* Fe2RhPt (I4/mmm): r2SCAN mass density 12.57 g/cm^3, formation energy ΔEcp relative to the most competing phases 13 meV/atom, cohesive energy 5.39 eV per atom, density of states at the Fermi energy 0.53 per eV per atom
* Hf2H (P3m1): rev-vdW-DF2 mass density 12.63 g/cm^3, density of states at the Fermi energy 0.95 per eV per atom
* Rb2KH2(BH4) (P3m1): r2SCAN+rVV10 mass density 2.09 g/cm^3, formation energy ΔEcp relative to the most competing phases 26 meV/atom, cohesive energy 2.66 eV per atom
* Sn₂Pb₂Na (C2/m): r2SCAN+rVV10 mass density 7.84 g/cm^3, cohesive energy 2.91 eV per atom, density of states at the Fermi energy 0.315 per eV per atom
* Ir₂BaP₂ (P3₁21): r2SCAN mass density 9.90 g/cm^3, formation energy ΔEcp relative to the most competing phases 25 meV/atom, cohesive energy 5.60 eV per atom
* SnCoHfLi (F4̄3m): r2SCAN+rVV10 mass density 10.11 g/cm^3, formation energy ΔEcp relative to the most competing phases 16 meV/atom, cohesive energy 4.61 eV per atom
* Ge₂As₂Te₅ (P3̄m1): optB86b-vdW mass density 6.26 g/cm^3, formation energy ΔEcp relative to the most competing phases 7 meV/atom; vs measured: density = 6.3 g/cm³ (trigonal, X-ray density)
* Cd₂CaP₂ (P3̄m1): r2SCAN mass density 4.84 g/cm^3, formation energy ΔEcp relative to the most competing phases -102 meV/atom, cohesive energy 2.92 eV per atom; vs measured: density = 4.87 g/cm³ (CaAl2Si2 type, X-ray density, X-ray diffraction)
* α-cesium chloride: r2SCAN+rVV10 mass density 4.10 g/cm^3, cohesive energy 3.39 eV per atom; vs measured: density = 3.9887 g/cm³ (273 K), cohesive energy = 3.27 eV per atom
* ZrCs₂I₂Cl₄ (I4/mmm): r2SCAN+rVV10 mass density 3.94 g/cm^3, formation energy ΔEcp relative to the most competing phases 15 meV/atom, cohesive energy 3.82 eV per atom
* K4TaSe4F (P-43m): r2SCAN mass density 3.39 g/cm^3, formation energy ΔEcp relative to the most competing phases 35 meV/atom, cohesive energy 3.85 eV per atom
* LiUSiO5 (Cc): r2SCAN mass density 5.29 g/cm^3, formation energy ΔEcp relative to the most competing phases 6 meV/atom, cohesive energy 6.37 eV per atom
* MgSn2P2 (R-3m): HSE06+D3 mass density 5.12 g/cm^3
* Ag₆S₅ (P1): r2SCAN mass density 4.58 g/cm^3, cohesive energy 2.88 eV per atom
* LiBF4 (Cc): r2SCAN+rVV10 mass density 1.90 g/cm^3, formation energy ΔEcp relative to the most competing phases 34 meV/atom, cohesive energy 5.08 eV per atom; vs measured: LiBF4 (P3121): density = 1.967 g/cm³
* MnLi₂F₅ (C2/c): r2SCAN+U mass density 3.24 g/cm^3, formation energy ΔEcp relative to the most competing phases -1 meV/atom
* Cd₃Th (P6₃/mmc): r2SCAN mass density 9.51 g/cm^3, formation energy ΔEcp relative to the most competing phases 3 meV/atom, cohesive energy 2.47 eV per atom, density of states at the Fermi energy 0.46 per eV per atom
* RbUO3Cl (C2/m): r2SCAN mass density 5.09 g/cm^3, formation energy ΔEcp relative to the most competing phases 19 meV/atom, cohesive energy 5.58 eV per atom
* Rh₃Fe (I4/mmm): r2SCAN mass density 11.25 g/cm^3, formation energy ΔEcp relative to the most competing phases 27 meV/atom, cohesive energy 5.34 eV per atom, density of states at the Fermi energy 0.72 per eV per atom
* Li6SiSb (P4/mmm): r2SCAN mass density 2.48 g/cm^3, formation energy ΔEcp relative to the most competing phases 51 meV/atom, cohesive energy 2.54 eV per atom, density of states at the Fermi energy 0.26 per eV per atom
* HgTl₃Br₅ (I4/mcm): r2SCAN+rVV10 mass density 7.08 g/cm^3, formation energy ΔEcp relative to the most competing phases 26 meV/atom, cohesive energy 2.50 eV per atom
* monoclinic lanthanum vanadate: r2SCAN mass density 5.04 g/cm^3, formation energy ΔEcp relative to the most competing phases 10 meV/atom, cohesive energy 6.60 eV per atom
* BaAuSn3 (I4mm): r2SCAN mass density 8.02 g/cm^3, formation energy ΔEcp relative to the most competing phases -18 meV/atom, cohesive energy 3.61 eV per atom, density of states at the Fermi energy 0.23 per eV per atom
* K₁₆O₉ (Immm): r2SCAN mass density 2.40 g/cm^3, formation energy ΔEcp relative to the most competing phases 16 meV/atom, cohesive energy 2.72 eV per atom